DFT results

## CdMg2Se4Zn (Cm, monoclinic), point defect Cd_i^0, 32-atom cell, from the pure elements
DFT-LDA results
remark: doubtful: it includes the strain energy of another functional's geometry
formation enthalpy: 1.76 eV